First-principles data

With DFT-LDA, we obtain for a neutral V_Sn center (next to 1 S and 5 Se) in a sheet of Sn3S2Se4 (supercell size: 27 atoms) an electron affinity of 5.1 eV.
Calculations on a (010)-oriented monoclinic CaZnAs surface (space group C2/m, no. 12) (t_film = 4.2 Å) with TM yield an electron affinity of 2.8 eV.
With r2SCAN+rVV10, we obtain for a two-dimensional (2D) nanosheet of hexagonal SnAt2 (space group P63mc, no. 186) (2 ML) an electron affinity of 3.8 eV.
With HSE06 hybrid DFT, we obtain for a (100)-oriented triclinic KHSe3 surface (space group P-1, no. 2) (t_film = 12.6 Å) an electron affinity of 3.4 eV.
With N12, we obtain for a two-dimensional (2D) nanosheet of monoclinic HfVSnS6 (space group Cm, no. 8) (thickness 1 layer) an electron affinity of 5.8 eV.
Calculations on the (10-10) surface of CdHgS2 (space group R-3m) (7.1 Å film) with DFT (PBEsol) yield an electron affinity of 4.7 eV.
Calculations on a (010)-oriented monoclinic CdZn3Se2Te2 surface (space group Cm, no. 8) (t_film = 10.5 Å) with DFT (PBEsol) yield an electron affinity of 3.9 eV.
Calculations on a (010)-oriented monoclinic CdZn4S2Te3 surface (space group Cm, no. 8) (t_film = 4.2 Å) with WC yield an electron affinity of 2.9 eV.